First-principles data

| Formula | Case | Theory | Remark | ¹⁷O quadrupole coupling constant (C_Q) [MHz] | Quadrupolar asymmetry parameter ηQ |
|---|---|---|---|---|---|
| low-density amorphous InGaZnO₄ (4.75 g/cm³) | O atom (bonded to 2 In and 1 Ga; 2.75 Å from the defect) at interstitial H (charge -1; as H on metal; nearest metals Ga at 1.7 Å, Zn at 1.7 Å, Zn at 3.4 Å, In at 3.6 Å and Zn at 3.6 Å) | r2SCAN | such values missed their lab check; a learned potential made the glass; usually not the lowest form at this charge | 3.85 | 0.79 |